- ordered Ga<sub>0.2</sub>Sc<sub>0.6</sub>In<sub>0.2</sub>N (Imm2): GGA-PBEsol computed band gap E<sub>g</sub> 1.12 eV
- Rb<sub>6</sub>OTe<sub>2</sub> (P-3m1): GGA-PBEsol (remark: without LO-TO splitting) maximum zone-center phonon frequency (no LO-TO splitting) 260 cm-1